First-principles data

* Hf₂Nb₂C₃ (C2/m, monoclinic): r²SCAN average nearest-neighbor distance at the 5-coordinate Hf site 2.299 angstrom